Within PBEsol, CoAg2Al (P3m1) (at 5 GPa) is found to have a volume of 14.1 Å³ per atom. Within PBEsol, CsSrI3 (Pm-3m) is found to have a shear modulus (Hill average) of 6.57 GPa, a Young's modulus (Hill average) of 17.17 GPa, an elastic constant C11 of 36.28 GPa, an elastic constant C12 of 4.06 GPa and an elastic constant C44 of 3.24 GPa. Within PBEsol, TaNb5N6 (Cm) (-1.5% biaxial strain in the (001) plane) is found to have a density of states within about 0.4 eV of the Fermi level of 0.209 states/eV per atom. Within rev-vdW-DF2, trigonal Ta2Si3C5 (P3m1) is found to have a density of states within about 0.2 eV of the Fermi level of 0.210 states/eV per atom. Within GFN1-xTB (tight binding), tetragonal Al5As4Sb (I-4m2) (biaxially strained by +1% in the (001) plane) is found to have an energy relative to the unstrained cell of 0.981 meV/atom and a mean in-plane stress, positive in tension of 0.690 GPa. Within PBE+D3(BJ), trigonal Mo3WS3Se5 (P3m1) (biaxially strained by -3% in the (0001) plane) is found to have a hole mass (harmonic mean over directions) of 1.578 m_e, an energy relative to the unstrained cell of 27.79 meV/atom and a mean in-plane stress, positive in tension of -8.226 GPa. Within PBE+D3(BJ), SbTaSe4 (P-6m2) (-1% biaxial strain in the (0001) plane) is found to have a strain normal to the (0001) plane of 0.421 %. CoNi3Ge2Si2 (Pm) was studied in MACE-MPA-0 (machine-learned potential), where its shear modulus (Hill average) equals 71.59 GPa, its Young's modulus (Hill average) equals 186.2 GPa, its Poisson's ratio (Hill average) equals 0.300, its longitudinal speed of sound in a polycrystal equals 5.933 km/s, its transverse speed of sound in a polycrystal equals 3.171 km/s and its elastic Debye temperature equals 451.7 K. orthorhombic Cu2In3Sn intermetallic (Amm2) (P = 1.5 GPa) was studied in LDA, where its density of states within about 0.2 eV of the Fermi level equals 0.356 states/eV per atom. Within HSE06, HfZrO4 (Pc) is found to have a calculated band gap of 5.66 eV. Within B3LYP, trigonal ScGe2SbTe5 (P3m1) (biaxially strained by -0.8% in the (0001) plane) (remark: doubtful: the step to a band edge, which was taken from another method's bands, may not hold here) is found to have a calculated smallest direct gap of 1.141 eV. Within MACE-MPA-0 (machine-learned potential), Cu2InAlO4 (P-6m2) (at 2 GPa) is found to have a volume of 12.1 Å³ per atom. rhombohedral ZrSiC2 (R3m) (biaxially strained by +1.2% in the (0001) plane) was studied in GLLB-SC, where its calculated smallest direct gap equals 2.141 eV. Within PBE, orthorhombic Fe2PtPd2Ni3 intermetallic (Pmm2) is found to have a net moment of 1.15 μB per atom. Within PBEsol, a nanosheet of niobium tungsten sulfide NbW3S8 (uniaxial ε = +1.2% along the shortest lattice translation) is found to have a lattice constant a of 3.233 Å, a lattice constant b of 11.04 Å, a mean distance to the nearest neighbour of 2.400 Å, a height between the outermost atoms of 3.121 Å, a shortest distance from Nb to its first shell of neighbours of 2.437 Å and a longest distance from Nb to its first shell of neighbours of 2.464 Å. Within r²SCAN, a nanosheet of cadmium iodide (CdI2) is found to have a lowest optical phonon at the zone centre (negative if imaginary) of 49.19 cm⁻¹. trigonal copper chromium telluride CuCrTe2 (P-3m1) was studied in AM05, where its density of states within about 0.2 eV of the Fermi level equals 0.300 states/eV per atom, its mean Fermi velocity equals 4.386 10⁵ m/s, its spin polarisation near the Fermi level equals 66.97 % and its largest spin moment on one atom equals 3.338 μB. Within vdW-DF2, fluorite-type cobalt disilicide (Fm-3m) (biaxially strained by -0.8% in the (001) plane) (remark: without LO-TO splitting) is found to have a top optical phonon of 308 cm⁻¹. Within rSCAN, tetragonal lead tin titanium oxide Pb2SnTiO6 (P4mm) (-4.5% biaxial (001) strain at constant perpendicular cell length) is found to have a calculated band gap of 2.62 eV. Within vdW-DF-cx, orthorhombic GeSi3O8 (Pmmm) (+2.4% biaxial (001) strain at constant perpendicular cell length) is found to have a mean electron mass of 0.35 electron masses. w-boron nitride (+1.5% biaxial (0001) strain at constant perpendicular cell length) was studied in GW (G0W0 from PBE), where its calculated band gap equals 6.87 eV. As measured, unstrained BN (phase not stated) has a band gap of 6.0 eV. Within PBE, Ga4PAs2Sb (Pm) (-2.4% biaxial strain in the (001) plane) is found to have a longest distance from As to its first shell of neighbours of 2.512 Å and a strain normal to the (001) plane of 1.290 %. Within optB86b-vdW, hexagonal tantalum niobium carbide TaNb3C4 (P-6m2) (biaxially strained by +2.4% in the (0001) plane) is found to have a density of states within about 0.2 eV of the Fermi level of 0.497 states/eV per atom. L12 InLa3 (Pm-3m) was studied in PBE (remark: without LO-TO splitting), where its top optical phonon equals 101 cm⁻¹.